Calculated properties

free-standing HfO<sub>2</sub> slab (parent phase: tetragonal P42/nmc, orientation: (112), cation layers: 10), indexed with a = 3.6 Å, b = 3.6 Å, c = 5.2 Å, no adsorbates
functional: r2SCAN+rVV10
remark: not checked against measurements; the film left that phase as it relaxed, and what it became depends on the search
mean cation Bader charge in cation layer 1 (counted from the surface, mean of both faces): 2.58 e
mean cation Bader charge in cation layer 2 (counted from the surface, mean of both faces): 2.65 e
mean cation Bader charge in cation layer 3 (counted from the surface, mean of both faces): 2.66 e
mean cation Bader charge in cation layer 4 (counted from the surface, mean of both faces): 2.66 e
mean cation Bader charge in cation layer 5 (counted from the surface, mean of both faces): 2.66 e

free-standing ZrO<sub>2</sub> slab (parent phase: monoclinic P21/c, orientation: (111), cation layers: 5), double-sided HCl adsorption, 3 per side per 49 Å² cell
functional: r2SCAN+rVV10
remark: not checked against measurements
mean cation Bader charge in cation layer 1 (counted from the surface, mean of both faces): 2.64 e
mean cation Bader charge in cation layer 2 (counted from the surface, mean of both faces): 2.67 e
mean cation Bader charge in cation layer 3 (counted from the surface, mean of both faces): 2.67 e

a free-standing (100) film of 8 cation layers cut from tetragonal (P42/nmc) Hf0.5Zr0.5O2, indexed on a 3.6 × 3.6 × 5.2 Å cell, Hf and Zr in alternate planes, with 4 H2O taken up on each face per 37 Å² cell
functional: r2SCAN+rVV10
remark: not checked against measurements
mean cation Bader charge in cation layer 1 (counted from the surface, mean of both faces): 2.66 e
mean cation Bader charge in cation layer 2 (counted from the surface, mean of both faces): 2.69 e
mean cation Bader charge in cation layer 3 (counted from the surface, mean of both faces): 2.68 e
mean cation Bader charge in cation layer 4 (counted from the surface, mean of both faces): 2.68 e

a free-standing (101) film of 4 cation layers cut from anatase (I41/amd) TiO2, 2×1 cell, with 2 NH3 taken up on each face per 39 Å² cell
functional: r2SCAN+rVV10
remark: not checked against measurements
mean cation Bader charge in cation layer 1 (counted from the surface, mean of both faces): 2.32 e
mean cation Bader charge in cation layer 2 (counted from the surface, mean of both faces): 2.36 e